formula & symmetry & functional & net moment [μB/atom] \\
\hline
MnRh & Pm-3m & r2SCAN+rVV10 & 2.09 \\